We ran DFT (PBEsol) on Bi1 Mg1 O3 (space group R-3) (remark: doubtful) and found that its direction-averaged optical dielectric constant is 7.474 and its directionally averaged long-wavelength refractive index is 2.734.
We ran DFT (r2SCAN) on Bi1 Na2 O6 Ta1 (space group R3) (biaxial ε_∥ = -1.6%, (10-10) plane) and found that its direction-averaged optical dielectric constant is 4.994 and its directionally averaged long-wavelength refractive index is 2.235.
When Al2 As1 B1 P2 (space group I-4m2) is calculated with DFT (PBEsol) (remark: doubtful), the direction-averaged optical dielectric constant is 10.48 and the directionally averaged long-wavelength refractive index is 3.238.
When caesium astatide (CsAt) (space group Pm-3m) is calculated with r2SCAN+D3(BJ)-ATM, the direction-averaged optical dielectric constant is 3.455, the directionally averaged long-wavelength refractive index is 1.859 and the refractive index difference n_e − n_o is 0.000.